First-principles data

When orthorhombic Co<sub>3</sub>Ho<sub>2</sub>Si<sub>5</sub> [Ibam, #72] is calculated with PBE, the formation energy is -0.77 eV/atom.
When orthorhombic WTiO<sub>5</sub> [Amm2, #38] is calculated with PBEsol, the formation energy is -2.51 eV/atom.
When monoclinic ordered Sc<sub>0.5</sub>Al<sub>0.5</sub>N [Cm, #8] (uniaxial strain ∥ [001]: -3%) is calculated with PET-OMat-S (machine-learned potential), the volume is 12.2 Å³/atom.
We ran PBEsol on CuCd2ZnO4 [P3m1] (remark: doubtful: it includes the strain energy of another functional's geometry) and found that its formation energy is -0.95 eV/atom.